First-principles data

yttrium metaborate (Cccm, no. 66), (010) facet by r²SCAN+rVV10 -> ionization potential (IP) 7.38 eV
Rb2PdGeO4 (P42/m, no. 84), (112) facet by DFT-r2SCAN -> ionization potential (IP) 4.66 eV
CaLa2SnO6 (R-3, no. 148), (11-20) facet by DFT-r2SCAN -> ionization potential (IP) 5.67 eV
SrLaSnSbO7 (Imma), (010) surface by DFT-r2SCAN -> ionization potential (IP) 5.36 eV
SnGe19Si12 (I-43m, no. 217), (100) facet by DFT-r2SCAN -> ionization potential (IP) 4.92 eV
PtGe3O8 (C2/c), (110) surface by DFT-r2SCAN -> ionization potential (IP) 7.37 eV
PbHfO4 (P2/c, no. 13), (010) facet by DFT-r2SCAN -> ionization potential (IP) 7.25 eV
Sr2CdS3 (P-3m1), (01-12) surface by DFT-r2SCAN -> ionization potential (IP) 4.90 eV
CsRbSn2O3 (R-3m, no. 166), (0001) facet by DFT-r2SCAN -> ionization potential (IP) 2.66 eV
Na2BiSbO6 (P21/c), (100) surface by DFT-r2SCAN -> ionization potential (IP) 6.98 eV
ZnMoN2 (P63/mmc, no. 194), (0001) facet by DFT-r2SCAN -> ionization potential (IP) 4.17 eV
Mg2ZnTe3 (Cmc21, no. 36), (110) facet by DFT-r2SCAN -> ionization potential (IP) 6.00 eV